With r²SCAN+rVV10, we obtain for P63mc BeO(11-20) on Fm-3m LiF(100) an interfacial work of separation of 0.376 J/m², a d_min (film–substrate) of 1.66 Å and an interface dipole Δ of 1.00 eV.
With r²SCAN+rVV10, we obtain for Pm-3m TaIr3(100) on Fm-3m Fe3Si(100), fit 2 an interfacial work of separation of 6.36 J/m², a d_min (film–substrate) of 2.59 Å and a contact potential Vc of 0.819 eV.
Calculations on zinc-blende zinc telluride (110) on top of rhombohedral aluminum fluoride (112̄0) with r²SCAN+rVV10 yield an interfacial work of separation of 0.414 J/m², a d_min (film–substrate) of 2.05 Å and an interface dipole Δ of -1.43 eV.
Calculations on Ta(110) on Al-ended LiAlO2(101) (γ-LiAlO2 structure) with r²SCAN+rVV10 (remark: this method failed a lab check: a work of adhesion's change between two substrates) yield an interfacial work of separation of 2.24 J/m², an adhesion work (no more than twice the surface energy of the metal) of 2.24 J/m² and a contact angle (CA) of 102 degrees.
With r²SCAN+rVV10, we obtain for cubic strontium oxide (100) on top of tetragonal lead titanate (100) an interfacial work of separation of 1.15 J/m², a d_min (film–substrate) of 1.88 Å and an interface dipole Δ of -2.13 eV.
With r²SCAN+rVV10, we obtain for Fm-3m SrS(100) on Cmc21 Ag2GeS3(100) an interfacial work of separation of 0.452 J/m², a d_min (film–substrate) of 2.49 Å and an interface dipole Δ of -0.955 eV.
Calculations on cubic cadmium sulfide (110) on top of monoclinic arsenic trisulfide (010) with r²SCAN+rVV10 yield an interfacial work of separation of 0.348 J/m², a d_min (film–substrate) of 3.01 Å and an interface dipole Δ of 0.522 eV.
With r²SCAN+rVV10, we obtain for rock-salt cadmium oxide (100) on top of trigonal silica (101̄1), coincidence cell 2 an interfacial work of separation of 1.59 J/m², a d_min (film–substrate) of 1.64 Å and an interface dipole Δ of -2.29 eV.
Calculations on cubic rubidium iodide (100) on top of tetragonal barium tritelluride (001) with r²SCAN+rVV10 yield an interfacial work of separation of 0.167 J/m², a d_min (film–substrate) of 3.58 Å and an interface dipole Δ of -0.301 eV.
With r²SCAN+rVV10, we obtain for β-PbF₂ (111) on top of monoclinic scandium tantalate (010), coincidence cell 3 an interfacial work of separation of 1.05 J/m², a d_min (film–substrate) of 2.00 Å and an interface dipole Δ of -0.371 eV.
Calculations on rhombohedral sodium yttrium sulfide (0001) on top of rhombohedral NaHoS₂ (0001), coincidence cell 3 with r²SCAN+rVV10 yield an interfacial work of separation of 1.40 J/m², a d_min (film–substrate) of 2.88 Å and an interface dipole Δ of -0.0405 eV.
With r²SCAN+rVV10, we obtain for cubic Cu₃Au (111) on top of fcc copper (111) an interfacial work of separation of 3.05 J/m², a d_min (film–substrate) of 2.35 Å and a contact potential Vc of 0.0569 eV.
With r²SCAN+rVV10, we obtain for cubic lithium bromide (100) on top of hexagonal thallium indium disulfide (101̄0), coincidence cell 2 an interfacial work of separation of 0.270 J/m², a d_min (film–substrate) of 2.56 Å and an interface dipole Δ of 0.996 eV.
With r²SCAN+rVV10, we obtain for Pm-3m BaSnO3(110) on F-43m GaAs(110) an interfacial work of separation of 1.40 J/m², a d_min (film–substrate) of 1.94 Å and an interface dipole Δ of -0.817 eV.
Calculations on tetragonal Ca₄As₂O (001) on top of tetragonal Ca₄Sb₂O (001) with r²SCAN+rVV10 yield an interfacial work of separation of 1.31 J/m², a d_min (film–substrate) of 3.01 Å and an interface dipole Δ of -0.608 eV.
With r²SCAN+rVV10, we obtain for monoclinic bismuth vanadate (010) on top of ferroelectric orthorhombic zirconia (100) an interfacial work of separation of 2.23 J/m², a d_min (film–substrate) of 2.26 Å and an interface dipole Δ of -0.0135 eV.
With r²SCAN+rVV10, we obtain for Pm-3m NbRh3(111) on P-3m1 Mg3Sb2(0001), fit 2 (remark: this method failed a lab check: work of separation) an interfacial work of separation of 2.26 J/m².
Calculations on cubic lithium chloride (100) on top of cubic lanthanum nitride (100) with r²SCAN+rVV10 yield an interfacial work of separation of 0.754 J/m², a d_min (film–substrate) of 2.60 Å and an interface dipole Δ of 1.17 eV.
Calculations on tetragonal copper aluminum disulfide (110) on top of monoclinic PbTi₃O₇ (100) with r²SCAN+rVV10 yield an interfacial work of separation of 1.01 J/m², a d_min (film–substrate) of 1.73 Å and an interface dipole Δ of 1.30 eV.
With r²SCAN+rVV10, we obtain for P42/mnm RuO2(100) on Fm-3m Cu(110) an interfacial work of separation of 1.89 J/m², a d_min (film–substrate) of 1.92 Å and a contact potential Vc of 1.24 eV.
Calculations on fcc platinum (111) on top of bcc tantalum (111), coincidence cell 3 with r²SCAN+rVV10 yield an interfacial work of separation of 6.01 J/m², a d_min (film–substrate) of 2.54 Å and a contact potential Vc of 1.83 eV.
With r²SCAN+rVV10, we obtain for monoclinic zinc metavanadate (101̄) on top of tetragonal BaAl₂Te₄ (100) an interfacial work of separation of 0.387 J/m², a d_min (film–substrate) of 2.73 Å and an interface dipole Δ of -0.243 eV.
Calculations on P63/mmc MoSe2(0001) on P-6c2 BaTiSi3O9(0001) with r²SCAN+rVV10 yield an interfacial work of separation of 0.334 J/m², a d_min (film–substrate) of 3.11 Å and an interface dipole Δ of -0.332 eV.
Calculations on tetragonal barium molybdate (001) on top of cubic zirconium oxysulfide (100) with r²SCAN+rVV10 yield an interfacial work of separation of 1.51 J/m², a d_min (film–substrate) of 2.15 Å and an interface dipole Δ of -1.46 eV.
With r²SCAN+rVV10, we obtain for trigonal discandium carbide (0001) on top of trigonal Ti₃O (0001) an interfacial work of separation of 3.17 J/m², a d_min (film–substrate) of 2.93 Å and a contact potential Vc of -0.520 eV.
With r²SCAN+rVV10, we obtain for tetragonal hafnium oxide (001) on top of orthorhombic GeAsSe (001) an interfacial work of separation of 0.488 J/m², a d_min (film–substrate) of 2.99 Å and an interface dipole Δ of 0.779 eV.
With r²SCAN+rVV10, we obtain for thallium (0001) deposited on Ti-ended Ti₂AlC (0001) an interfacial work of separation of 2.36 J/m², an adhesion work (no more than twice the surface energy of the metal) of 0.938 J/m², a contact angle (CA) of 0 degrees and an interfacial separation of 2.51 Å.
With r²SCAN+rVV10, we obtain for bcc lithium (110) on top of tetragonal FeNi (101), coincidence cell 3 an interfacial work of separation of 2.23 J/m², a d_min (film–substrate) of 2.46 Å and a contact potential Vc of -1.73 eV.
Calculations on cubic lanthanum monoselenide (100) on top of hexagonal tungsten diboride (0001), coincidence cell 2 with r²SCAN+rVV10 yield an interfacial work of separation of 2.40 J/m², a d_min (film–substrate) of 2.67 Å and a contact potential Vc of -4.17 eV.
With r²SCAN+rVV10, we obtain for trigonal aluminum phosphate (101̄0) on top of monoclinic HZO (102̄) [ferroelectric hafnia (210)] an interfacial work of separation of 1.34 J/m², a d_min (film–substrate) of 1.70 Å and an interface dipole Δ of 1.19 eV.
Calculations on hexagonal ruthenium (0001) on top of hexagonal tungsten carbide (101̄0), coincidence cell 3 with r²SCAN+rVV10 yield an interfacial work of separation of 5.54 J/m², a d_min (film–substrate) of 1.99 Å and a contact potential Vc of -0.526 eV.
With r²SCAN+rVV10, we obtain for Pm-3m NbIr3(110) on Pm-3m TaIr3(110), fit 2 an interfacial work of separation of 7.71 J/m², a d_min (film–substrate) of 2.74 Å and a contact potential Vc of 0.548 eV.